First-principles data

| formula | case | functional | energy relative to the unstrained cell [meV/atom] | mean in-plane stress, positive in tension [GPa] |
|---|---|---|---|---|
| matlockite-type YOCl | +1.5% biaxial strain in the (110) plane | PET-OMat-S+D3(BJ) (machine-learned potential) | 3.845 | 2.377 |